Computed values

crystal, symmetry, case, functional, remark, surface energy per unit area [J m⁻²]
Ru₃ZnSi₂(1 1 0) slab, P4/mmm, 8.2 Å thick film, HSE, doubtful: it includes the strain energy of another functional's geometry, 2.2